Computed values

Calculations on Re4S3Se2Te3 (P3m1) with PBE+D3(BJ) yield a density of electronic states g(E) within roughly 0.4 eV on either side of the Fermi level of 0.762 states/eV per atom. Calculations on Cu6InAuS4 (R-3) with GGA-PBEsol (remark: doubtful) yield a density of electronic states g(E) within roughly 0.4 eV on either side of the Fermi level of 0.225 states/eV per atom.